DFT results

Hf2ZrN4 (Pnma), (302) surface | DFT-r2SCAN | surface formation energy: 1.90 J/m2
rhombohedral BiYO<sub>3</sub> (R3c) | Boltzmann equation in r2SCAN | coherence fraction κ<sub>C</sub>/(κ<sub>P</sub> + κ<sub>C</sub>) at 300 K from r2SCAN BTE calculations: 11.39 % | ratio of maximum to minimum directional lattice thermal conductivity at 300 K from the Boltzmann transport equation with the r2SCAN functional: 1.03 | minimum over directions of the lattice thermal conductivity κ<sub>l</sub> at 300 K from r2SCAN Boltzmann transport: 3.30 W/(m·K) | average phonon broadening relative to mode frequency at 300 K from the BTE with the r2SCAN functional: 4.08 % | mean phonon thermal conductivity at 300 K calculated with the r2SCAN functional: 3.34 W/(m·K)
orthorhombic HfScNaO<sub>4</sub> (Pmc2<sub>1</sub>) | DFT-HSE06 | computed band gap: 5.83 eV
HfZrMo4 (F-43m) | linear response in r2SCAN | λ<sub>ep</sub>: 0.28
hexagonal ScSe(10-11) slab (P6<sub>3</sub>/mmc) | DFT-r2SCAN | E<sub>vac</sub> − E<sub>F</sub>: 2.71 eV
hexagonal antiperovskite BiBa<sub>3</sub>N | perturbation theory (r2SCAN) | electronic relative permittivity ε<sub>el</sub> provided to AMSET: 9.6
trigonal AlMgLiF<sub>6</sub> (P321) | r2SCAN+rVV10 | aa component of the lattice thermal conductivity tensor at 300 K (BTE with r2SCAN force constants): 6.14 W/(m·K) | BTE-calculated b-direction phonon thermal conductivity κ<sub>ph</sub> at 300 K in r2SCAN: 6.14 W/(m·K) | κ<sub>ph</sub> ∥ c (300 K, BTE, r2SCAN): 6.28 W/(m·K) | Λ at κ<sub>cum</sub>/κ<sub>L</sub> = 0.5 (r2SCAN phonon BTE, 300 K): 25.9 nm | directionally averaged lattice thermal conductivity κ<sub>l</sub> at 300 K for a monoisotopic composition (Peierls–Boltzmann equation, r2SCAN): 6.23 W/(m·K) | relative weight of four-phonon processes in the scattering of heat-conducting phonons at 300 K (r2SCAN Boltzmann transport): 5.3 %
tetragonal Al<sub>3</sub>AgAs<sub>2</sub>Te<sub>2</sub> (P-4m2) | r2SCAN+rVV10 | D<sub>calc</sub>: 4.69 g cm⁻³ | E<sub>hull</sub> (compound itself excluded from the hull): 32 meV atom⁻¹ | cohesion energy: 3.66 eV per atom
hexagonal Ru<sub>3</sub>Co (P6<sub>3</sub>/mmc) | revTPSS | atomic volume: 12.5 Å^3/atom
chalcopyrite GaCuTe<sub>2</sub> | DD-r2SCANH with spin-orbit coupling | computed band gap: 1.00 eV; vs expt.: band gap = 1.18 eV (chalcopyrite)
TlSnSe3 (P-1) | strained cells' levels (r2SCAN, without spin-orbit coupling) | deformation potential constant for holes: 1.4 eV
monoclinic ZrO<sub>2</sub> (P2<sub>1</sub>/c) | r2SCANh | ε(0): 19.3; vs expt.: static permittivity = 25 (monoclinic)
orthorhombic Zr<sub>2</sub>LuN<sub>3</sub> (Immm) | DFT-r2SCAN | atomic volume: 12.4 Å^3/atom
monoclinic CdMg<sub>2</sub>Se<sub>3</sub> (Cc) | an optimally tuned hybrid (PBE-based) | tuned percentage of short-range HF exchange: 38.6 % | WF spread Ω for the orbital used to tune the hybrid: 2.63 Å²
monoclinic RuNi<sub>3</sub>Si<sub>4</sub> (Pm) | DFT-r2SCAN | rms group velocity of electrons at the Fermi energy: 5.46 10⁵ m/s | unscreened plasma frequency along a: 4.72 eV | b-axis plasma frequency: 3.34 eV | plasma energy along the c direction: 2.14 eV
orthorhombic Tb<sub>2</sub>GeSi (Amm2) | DFT-PBEsol | shear modulus G: 65 GPa | modulus of elasticity: 158 GPa